First-principles data

Nb3Si in I-4, (001) plane strained biaxially by -2.25%
functional: SevenNet-0 (machine-learned potential)
strain energy: 12.75 meV per atom
mean biaxial stress (tension positive): -5.675 GPa

NbMnB in P-62m
functional: PBEsol
V/N: 10.9 Å3/atom

Ag2In in P63/mmc
functional: WC
V/N: 18.6 Å3/atom

ThGeS in I4/mmm
functional: PBEsol
remark: without LO-TO splitting
highest Γ-point phonon frequency: 272 cm^-1

Zr3GeO8 in P4/mmm, under an applied pressure of 4.5 GPa
functional: LDA
lattice parameter a: 3.481 Å
lattice constant c: 9.859 Å
ρ_calc: 6.593 g/cm^3
mean nearest-neighbour (NN) spacing: 2.123 Å
mean Ge-site bond distance (CN = 8): 2.096 Å

ordered GaTe0.5Se0.5 in P-6m2
functional: PBE+D3(BJ)
V/N: 27.2 Å3/atom

ordered Sc0.5Al0.5N in C2/m, under uniaxial strain of -3% in the [001] direction
functional: r2SCAN
calculated min. direct gap: 1.979 eV

cobalt pentlandite (Co9S8), (001) plane strained biaxially by -1%
functional: WC
density of states N(E) averaged over approximately EF ± 0.4 eV: 0.402 states/eV per atom